DFT-HSE06 run on RhCo (I4_1/amd, no. 141) (remark: doubtful: it includes the strain energy of another functional's geometry) finished: E_f = -0.1 eV/atom
PET-OMAD-S (machine-learned potential) run on Ti2Mo3 (C2/m, no. 12) finished: E_f = -0.1 eV/atom
SevenNet-l3i5 (machine-learned potential) run on Hf4Zr8AgAu3 (I4/mmm) finished: E_f = -0.3 eV/atom
DFT-PBEsol run on CsO4Br (I4_1/amd, no. 141) finished: E_f = -0.5 eV/atom
r2SCAN+SOC run on Rb3LuF6 (C2/m) (remark: doubtful: it includes the strain energy of another functional's geometry) finished: E_f = -3.5 eV/atom
DFT-PBEsol run on Sc4PS2 (Cmcm, no. 63) finished: E_f = -1.6 eV/atom
SevenNet-0 (machine-learned potential) run on BaFeRhAs2 (I-4m2, no. 119) finished: E_f = -0.7 eV/atom
r2SCAN-L run on BaCuAuP4 (Fdd2) (remark: doubtful: it includes the strain energy of another functional's geometry) finished: E_f = -0.5 eV/atom
DFT-PBEsol run on HfZrSi2O8 (I-4) finished: E_f = -3.2 eV/atom
DFT-HSE06 run on Ca3As2P (P-62m) finished: E_f = -1.2 eV/atom
DFT-HSE06 run on Rh3Co7 (P-6m2, no. 187) (remark: doubtful: it includes the strain energy of another functional's geometry) finished: E_f = -0.1 eV/atom
WC run on ZrVN2 (P3m1, no. 156) finished: E_f = -1.5 eV/atom
DFT-PBEsol run on LiC2HO2 (P-1, no. 2) finished: E_f = -1.1 eV/atom
PET-MAD-S 1.6 (machine-learned potential) run on TiAu2Zn2 (Cmcm, no. 63) finished: E_f = -0.3 eV/atom
PET-OMAD-S (machine-learned potential) run on HfCuZn (P-62m, no. 189) finished: E_f = -0.2 eV/atom
PET-MAD-S 1.6 (machine-learned potential) run on Sr6Hg4SnGe3 (C2, no. 5) finished: E_f = -0.6 eV/atom